Computed values

Cd4TeSe3 [P63mc] by PET-OMat-S (machine-learned potential) => alloy formation enthalpy from the P63mc parent compounds CdTe and CdSe 6.555 meV atom⁻¹